Calculated properties

When V_O near the a-SiO2/β-Ga2O3(-201) interface (6.1 Å into β-Ga2O3 from interface 2, site bonded to 4 Ga) is calculated with HISS (remark: one site in one model; shallow levels aren't counted), the most stable charge state q with Fermi level at the valence-band maximum of β-Ga2O3 is 2 e and the preferred charge state for Fermi level at CBM (β-Ga2O3) is 0.00 e.
When the oxygen vacancy with an added nitrogen atom near the interface of amorphous Al2O3 deposited on β-Ga2O3(-201) (1.1 Å into β-Ga2O3 from interface 1) is calculated with HISS (remark: one site in one model; shallow levels aren't counted), the most stable charge state q with Fermi level at the valence-band maximum of β-Ga2O3 is 1 e and the preferred charge state for Fermi level at CBM (β-Ga2O3) is -1 e.